Simulation summary

At the DFT-HSE06 level, polar orthorhombic (Pca21) ZrO2 with La on 3.12% of the cation sites, Al on 3.12% of the cation sites and compensating vacancies on 1.56% of the O sites (stress-free, one quasi-random Zr30LaAlO63 cell) (remark: not checked against measurements) shows an ε_∞ (mean) of 4.63.